Ga3Al3As3Sb2P in P31m by MACE-MPA-0+D3(BJ) (machine-learned potential) -> shear modulus (Hill average) 33.93 GPa, Young's modulus (Hill average) 88.51 GPa, highest zone-centre vibration of the computed cell 388.2 cm⁻¹, energy of mixing from GaAlAsSb and GaAlAsP in the P3m1 structure -10.16 meV/atom, Poisson's ratio (Hill average) 0.304, Vickers hardness (empirical estimate) 5.124 GPa
SrCa$_{2}$Ga$_{3}$Ge$_{3}$H$_{3}$ in R3 by SevenNet-0+D3(BJ) (machine-learned potential) -> shear modulus (Hill average) 17.07 GPa, Young's modulus (Hill average) 46.12 GPa, highest zone-centre vibration of the computed cell 804.9 cm⁻¹, energy of mixing from CaGaGeH and SrGaGeH in the P3m1 structure 1.139 meV/atom, Poisson's ratio (Hill average) 0.351, longitudinal speed of sound in a polycrystal 3.967 km/s
Ni$_{3}$Cu$_{3}$Sn$_{2}$ in P$\bar{6}$m2 by PET-OMat-S (machine-learned potential) -> shear modulus (Hill average) 44.33 GPa, Young's modulus (Hill average) 120.0 GPa, elastic constant C11 187.8 GPa, elastic constant C12 115.7 GPa, elastic constant C13 98.88 GPa, elastic constant C33 229.8 GPa
Fe$_{2}$CoNi in P4/mmm by MACE-MPA-0 (machine-learned potential) -> shear modulus (Hill average) 50.15 GPa, Young's modulus (Hill average) 135.4 GPa, elastic constant C11 256.8 GPa, elastic constant C12 50.68 GPa, elastic constant C13 136.5 GPa, elastic constant C33 199.2 GPa
TeSe in C2 by r2SCAN+D3(BJ) -> shear modulus (Hill average) 12.90 GPa, Young's modulus (Hill average) 32.33 GPa, energy of mixing from Te and Se in the P3121 structure -21.74 meV/atom, Poisson's ratio (Hill average) 0.253, longitudinal speed of sound in a polycrystal 2.631 km/s, transverse speed of sound in a polycrystal 1.513 km/s
Mg2Ag in I4/mmm by SevenNet-0 (machine-learned potential) -> shear modulus (Hill average) 15.37 GPa, Young's modulus (Hill average) 41.99 GPa, elastic constant C11 63.05 GPa, elastic constant C12 46.29 GPa, elastic constant C13 48.10 GPa, elastic constant C33 58.03 GPa
Al$_{3}$InGa$_{2}$P$_{2}$Sb$_{4}$ in C2 by PET-MAD-S 1.6 (machine-learned potential) -> shear modulus (Hill average) 31.81 GPa, Young's modulus (Hill average) 80.40 GPa, highest zone-centre vibration of the computed cell 374.7 cm⁻¹, energy of mixing from In2GaPSb2 and Al2GaPSb2 in the I-4m2 structure 2.238 meV/atom, Poisson's ratio (Hill average) 0.264, Vickers hardness (empirical estimate) 4.803 GPa
ScCu$_{3}$In$_{2}$O$_{6}$ in C2/m by MACE-MPA-0 (machine-learned potential) -> shear modulus (Hill average) 33.70 GPa, Young's modulus (Hill average) 92.43 GPa
Si$_{3}$Ge$_{5}$ in P$\bar{4}$3m by PET-OMAD-S (machine-learned potential) -> shear modulus (Hill average) 44.48 GPa, Young's modulus (Hill average) 110.6 GPa, energy of mixing from Si and Ge in the Fd-3m structure 11.19 meV/atom, Poisson's ratio (Hill average) 0.243, Vickers hardness (empirical estimate) 6.716 GPa, longitudinal speed of sound in a polycrystal 5.515 km/s
YSc$_{2}$AlN$_{4}$ in P2/m by DFT-r2SCAN -> shear modulus (Hill average) 136.6 GPa, Young's modulus (Hill average) 334.1 GPa, Poisson's ratio (Hill average) 0.223, longitudinal speed of sound in a polycrystal 9.052 km/s, transverse speed of sound in a polycrystal 5.402 km/s, elastic Debye temperature 786.0 K
ScHf4N5 in I4/m by MACE-MPA-0 (machine-learned potential) -> shear modulus (Hill average) 150.5 GPa, Young's modulus (Hill average) 381.0 GPa, elastic constant C11 489.8 GPa, elastic constant C12 170.6 GPa, elastic constant C13 153.1 GPa, elastic constant C33 508.9 GPa
Mo$_{4}$S$_{4}$Se$_{3}$Te in Pm by rev-vdW-DF2 -> shear modulus (Hill average) 36.74 GPa, Young's modulus (Hill average) 89.11 GPa, Poisson's ratio (Hill average) 0.213